DFT results

## Ge2N2O in Cmc21, -1.2% biaxial strain in the (100) plane
LDA results
directionally averaged hole effective mass (harmonic mean): 1.835 m_e

## tetragonal NaTaO3 in P4/mbm
PBE results
remark: doubtful
directionally averaged hole effective mass (harmonic mean): 1.690 m_e

## HfSnS4 in P-3m1, uniaxial strain ε = -1.6% along [11-20]
optB88-vdW results
remark: doubtful
directionally averaged hole effective mass (harmonic mean): 0.403 m_e

## CaIn2AsP in P63mc
LAK results
directionally averaged hole effective mass (harmonic mean): 0.183 m_e

## cubic perovskite calcium hafnium oxide in Pm-3m
LDA results
remark: doubtful
directionally averaged hole effective mass (harmonic mean): 1.273 m_e

## Ti5SiN8 in I-4, uniaxial strain ε = -1% along [100]
PBE results
remark: doubtful
directionally averaged hole effective mass (harmonic mean): 1.465 m_e

## Sr2BiTaO6 in Pmm2
r2SCAN+rVV10 results
remark: doubtful
directionally averaged hole effective mass (harmonic mean): 1.121 m_e

## MgHfO3 in P4mm
PBEsol+U results
remark: doubtful
directionally averaged hole effective mass (harmonic mean): 1.652 m_e